Simulation summary

Bis(ethylcyclopentadienyl)ruthenium adsorbed on a full inhibitor layer of pentanenitrile (bound by BuCN → C5H8N* + ½ H2; 2.5 per nm²), less one molecule per cell, on Ru(0001) (clean surface) (A = 1.57 nm², P = 10 Pa) was studied in transition-state theory on rev-vdW-DF2//r2SCAN+rVV10 (remark: not checked against measurements; with estimated vibrations), where its log₁₀ of the equilibrium fractional surface coverage of the undissociated molecule at 250 °C, reactions excluded equals -4.6. MoF6 adsorbed on a full inhibitor layer of (dimethylamino)trimethylsilane (bound by SiMe3(NMe2) + H* → SiC3H9* + C2H7N; 2.7 per nm²), less one molecule per cell, on amorphous Al2O3 with 7.2 OH/nm² (A = 1.11 nm², P = 10 Pa) was studied in transition-state theory on optB88-vdW//r2SCAN+rVV10 (remark: not checked against measurements; one patch of a glass that a learned potential made; the slab has a lower form; with estimated vibrations), where its log₁₀ of the equilibrium fractional surface coverage of the undissociated molecule at 400 °C, reactions excluded equals -6.8. Within transition-state theory on r2SCAN+rVV10, tetrakis(ethylmethylamido)hafnium adsorbed on a full inhibitor layer of butanethiol (bound by BuSH → C4H9* + S* + ½ H2; 2.7 per nm²), less one molecule per cell, on W(110) (clean surface) (A = 1.48 nm², P = 10 Pa) (remark: not checked against measurements; with estimated vibrations) is found to have a log₁₀ of the equilibrium fractional surface coverage of the undissociated molecule at 250 °C, reactions excluded of -5.3. Bis(tert-butylimido)bis(dimethylamido)molybdenum adsorbed on a full inhibitor layer of butanal (bound by butanal → C4H8O*; 0.9 per nm²) on amorphous Si3N4 with 4.3 NH2 and 4.3 NH per 100 Å² of surface (A = 1.16 nm², P = 10 Pa) was studied in transition-state theory on HSE06-D3(BJ)//r2SCAN+rVV10 (remark: not checked against measurements; crowded by its periodic images; one patch of a glass that a learned potential made; the slab has a lower form; with estimated vibrations), where its log₁₀ of the equilibrium fractional surface coverage of the undissociated molecule at 250 °C, reactions excluded equals -3.9. Within transition-state theory on rev-vdW-DF2//r2SCAN+rVV10, methoxo(methyl)bis(methylcyclopentadienyl)hafnium adsorbed on a full inhibitor layer of butanethiol (bound by BuSH + OH* → C4H9S* + H2O; 3.3 per nm²), less one molecule per cell, on amorphous HfO2 with 6.7 OH/nm² (A = 1.19 nm², P = 10 Pa) (remark: not checked against measurements; one patch of a glass that a learned potential made; with estimated vibrations) is found to have a log₁₀ of the equilibrium fractional surface coverage of the undissociated molecule at 250 °C, reactions excluded of -7.7. Within transition-state theory on r2SCAN+rVV10, MoO2Cl2 adsorbed on a full inhibitor layer of butyl(dimethylamino)dimethylsilane (bound by SiMe2(nBu)(NMe2) → SiC8H20N* + ½ H2; 2.0 per nm²) on Mo(110) (clean surface) (A = 1.54 nm², P = 10 Pa) (remark: not checked against measurements; the adsorbed precursor is ionized, so this holds only at about one per cell; with estimated vibrations) is found to have a log₁₀ of the equilibrium fractional surface coverage of the undissociated molecule at 400 °C, reactions excluded of -4.3. Within transition-state theory on HSE06-D3(BJ)//r2SCAN+rVV10, H2O adsorbed on a full inhibitor layer of ethanol (bound by EtOH + OH* → C2H5O* + H2O; 3.4 per nm²) on amorphous SiO2 with 4.1 OH/nm² (A = 1.45 nm², P = 10 Pa) (remark: r2SCAN+rVV10 missed its lab check on layers' densities and losses; one patch of a glass that a learned potential made; the slab has a lower form) is found to have a log₁₀ of the equilibrium fractional surface coverage of the undissociated molecule at 250 °C, reactions excluded of -7.7. MoF6 adsorbed on a full inhibitor layer of pyridine (bound by pyridine → C5H4N* + ½ H2; 4.5 per nm²), less one molecule per cell, on clean TiN (100) facet (A = 1.78 nm², P = 10 Pa) was studied in transition-state theory on optB88-vdW//r2SCAN+rVV10 (remark: not checked against measurements; it binds more strongly between the inhibitors; its electronic state is in doubt; the adsorbed precursor is ionized, so this holds only at about one per cell; with estimated vibrations), where its log₁₀ of the equilibrium fractional surface coverage of the undissociated molecule at 400 °C, reactions excluded equals 0.0.